{"formula": "BaIn5La4", "sg": "P4/mmm", "xc": "DFT-r2SCAN", "position of the reflectivity dip [nm]": 660, "reflectance at the local minimum of the reflection spectrum [%]": 59}
{"formula": "IrRh4Ti5", "sg": "P4/mmm", "xc": "DFT-r2SCAN", "position of the reflectivity dip [nm]": 520, "reflectance at the local minimum of the reflection spectrum [%]": 49}
{"formula": "BaCa2MgPd", "sg": "P4/mmm", "xc": "DFT-r2SCAN", "position of the reflectivity dip [nm]": 400, "reflectance at the local minimum of the reflection spectrum [%]": 34}
{"formula": "Au4BaBi", "sg": "F-43m", "xc": "DFT-r2SCAN", "position of the reflectivity dip [nm]": 540, "reflectance at the local minimum of the reflection spectrum [%]": 46}
{"formula": "NdSe2", "sg": "P4/nmm", "xc": "DFT-r2SCAN", "position of the reflectivity dip [nm]": 510, "reflectance at the local minimum of the reflection spectrum [%]": 16}
{"formula": "Au2La3Zn", "sg": "P4/mmm", "xc": "DFT-r2SCAN", "position of the reflectivity dip [nm]": 720, "reflectance at the local minimum of the reflection spectrum [%]": 59}
{"formula": "Ba5Ga5Si", "sg": "P-6m2", "xc": "DFT-r2SCAN", "position of the reflectivity dip [nm]": 470, "reflectance at the local minimum of the reflection spectrum [%]": 46}
{"formula": "Cu2SSeSr", "sg": "Cmcm", "xc": "DFT-r2SCAN", "position of the reflectivity dip [nm]": 430, "reflectance at the local minimum of the reflection spectrum [%]": 24}
{"formula": "Sc4Ni2IrCu", "sg": "R-3m", "xc": "DFT-r2SCAN", "position of the reflectivity dip [nm]": 400, "reflectance at the local minimum of the reflection spectrum [%]": 31}
{"formula": "ScTiZn6", "sg": "P-6m2", "xc": "DFT-r2SCAN", "position of the reflectivity dip [nm]": 510, "reflectance at the local minimum of the reflection spectrum [%]": 46}
{"formula": "PRu2Zn2", "sg": "P4/mbm", "xc": "DFT-r2SCAN", "position of the reflectivity dip [nm]": 520, "reflectance at the local minimum of the reflection spectrum [%]": 44}
{"formula": "AlIrSr", "sg": "Pbcm", "xc": "DFT-r2SCAN", "position of the reflectivity dip [nm]": 670, "reflectance at the local minimum of the reflection spectrum [%]": 49}